Simulation summary

crystal & symmetry & theory & remark & formation energy [eV per atom] \\
\hline
AlCuNBr & R3m, #160 & MACE-MPA-0 (machine-learned potential) & doubtful: it includes the strain energy of another functional's geometry & 0.0 \\
Pt₂VSe₆ & P3̄m1, #164 & rev-vdW-DF2 & - & -0.5 \\
ZnIrTaZr & P4mm, #99 & rSCAN & doubtful: it includes the strain energy of another functional's geometry & -0.4 \\
CrMnP₈ & C2, #5 & PBE & doubtful: it includes the strain energy of another functional's geometry & -0.3 \\